rhombohedral AgBi<sub>2</sub>RbSe<sub>4</sub> (R-3m, #166) by Slack's formula on r2SCAN+rVV10's elastic constants => lattice thermal conductivity at 300 K by Slack's formula 1.0 W/(m K)
cubic Br<sub>4</sub>HgK<sub>2</sub> (Fd-3m, #227) by Slack's formula on r2SCAN's elastic constants => lattice thermal conductivity at 300 K by Slack's formula 0.1 W/(m K)
NaMoO2 (R-3m) by Slack's formula on r2SCAN+U's elastic constants => lattice thermal conductivity at 300 K by Slack's formula 15.2 W/(m K)
orthorhombic BH<sub>4</sub>NaO<sub>4</sub> (Pba2, #32) by Slack's formula on r2SCAN+rVV10's elastic constants => lattice thermal conductivity at 300 K by Slack's formula 0.7 W/(m K)
Cs2PbSnI6 (Fm-3m) by Slack's formula on r2SCAN+rVV10's elastic constants => lattice thermal conductivity at 300 K by Slack's formula 0.7 W/(m K)
orthorhombic CsPbSb (Imm2, #44) by Slack's formula on r2SCAN+rVV10's elastic constants => lattice thermal conductivity at 300 K by Slack's formula 1.1 W/(m K)
monoclinic AgNO<sub>3</sub> (P2<sub>1</sub>/m, #11) by Slack's formula on r2SCAN's elastic constants => lattice thermal conductivity at 300 K by Slack's formula 0.1 W/(m K)
hexagonal BiKPb (P6<sub>3</sub>mc, #186) by Slack's formula on r2SCAN+rVV10's elastic constants => lattice thermal conductivity at 300 K by Slack's formula 1.4 W/(m K)
hexagonal AsCsZn (P6<sub>3</sub>/mmc, #194) by Slack's formula on r2SCAN+rVV10's elastic constants => lattice thermal conductivity at 300 K by Slack's formula 5.9 W/(m K)
TlAlSi2S6 (I4/mcm) by Slack's formula on r2SCAN+rVV10's elastic constants => lattice thermal conductivity at 300 K by Slack's formula 0.8 W/(m K)
kesterite Cu<sub>2</sub>S<sub>4</sub>SiZn by Slack's formula on r2SCAN's elastic constants => lattice thermal conductivity at 300 K by Slack's formula 5.3 W/(m K)
NaOsO3 (R-3c) by Slack's formula on r2SCAN's elastic constants => lattice thermal conductivity at 300 K by Slack's formula 10.0 W/(m K)
monoclinic FeO<sub>5</sub>RbS (P2<sub>1</sub>, #4) by Slack's formula on r2SCAN's elastic constants => lattice thermal conductivity at 300 K by Slack's formula 1.1 W/(m K)
K3AgAu2Bi2 (C2/m) by Slack's formula on r2SCAN+rVV10's elastic constants => lattice thermal conductivity at 300 K by Slack's formula 1.0 W/(m K)
alpha-AlNaO<sub>2</sub> by Slack's formula on r2SCAN's elastic constants => lattice thermal conductivity at 300 K by Slack's formula 62.8 W/(m K)
KLi(NO3)2 (R-3) by Slack's formula on r2SCAN's elastic constants => lattice thermal conductivity at 300 K by Slack's formula 0.9 W/(m K)
vacancy-ordered double perovskite I<sub>6</sub>Rb<sub>2</sub>Ti by Slack's formula on r2SCAN+rVV10's elastic constants => lattice thermal conductivity at 300 K by Slack's formula 0.5 W/(m K)
Cs2MgSn (Cmcm) by Slack's formula on r2SCAN's elastic constants => lattice thermal conductivity at 300 K by Slack's formula 0.4 W/(m K)
triclinic B<sub>2</sub>CaO<sub>6</sub>V (P-1, #2) by Slack's formula on r2SCAN's elastic constants => lattice thermal conductivity at 300 K by Slack's formula 7.1 W/(m K)
ReO3-type CaF<sub>6</sub>Hf by Slack's formula on r2SCAN's elastic constants => lattice thermal conductivity at 300 K by Slack's formula 1.7 W/(m K)
tetragonal F<sub>5</sub>Np (I4/m, #87) by Slack's formula on r2SCAN's elastic constants => lattice thermal conductivity at 300 K by Slack's formula 0.8 W/(m K)
triclinic LiNaO<sub>4</sub>Sb<sub>2</sub> (P-1, #2) by Slack's formula on r2SCAN's elastic constants => lattice thermal conductivity at 300 K by Slack's formula 1.9 W/(m K)
monoclinic BeCs<sub>2</sub>O<sub>4</sub>Si (C2, #5) by Slack's formula on r2SCAN+rVV10's elastic constants => lattice thermal conductivity at 300 K by Slack's formula 0.9 W/(m K)
Cs2HfI6 (Fm-3m) by Slack's formula on r2SCAN+rVV10's elastic constants => lattice thermal conductivity at 300 K by Slack's formula 0.7 W/(m K)
monoclinic CuLuSe<sub>2</sub> (P2<sub>1</sub>/c, #14) by Slack's formula on r2SCAN+rVV10's elastic constants => lattice thermal conductivity at 300 K by Slack's formula 2.8 W/(m K)